DFT results

| compound | symmetry | method | result |
|---|---|---|---|
| Ba2AsCl | P63/mmc | DD-RSH-CAM with spin-orbit coupling | calculated lowest direct band-to-band transition energy minus band gap in DD-RSH-CAM 0.07 eV |
| Ca6Ge2Se3S5 | R3m | r2SCAN meta-GGA | electron band mass 0.25 m0 |